Simulation summary

| crystal | space group | method | result |
|---|---|---|---|
| Mn2Ga2S5 | P-3m1 | r²SCAN+rVV10 | E_form -0.94 eV/atom |
| Al3BO6 | P-1 | r2SCAN | ρ 3.80 g/cm³; crystal binding energy relative to isolated atoms 6.41 eV/atom |